Crystal  Symmetry  System  Theory  Volume [Å³/atom]
In3Ga5P2As6  R3m, rhombohedral  biaxially strained by +1.6% in the (0001) plane  MACE-MPA-0+D3(BJ) (machine-learned potential)  24.9